First-principles data

Li4PCl (space group R-3m), (11-20) surface, 10.5 Å film
functional: PBE0@PBE
E_vac − E_CBM: 2.21 eV

Ni2AsI, (11-20)-oriented film, approximately 8 Å thick, indexed in the ordered unit cell, with Br on the outermost I sites
functional: DFT-LDA
work function Φ: 5.45 eV

K5Sr2Sb3 (space group I4/mmm, No. 139)
functional: DFT (PBEsol)
computed Eg: 0.53 eV

In3PAsSb (space group Cm, No. 8)
functional: PET-OMat-S (machine-learned potential)
bulk modulus K: 46 GPa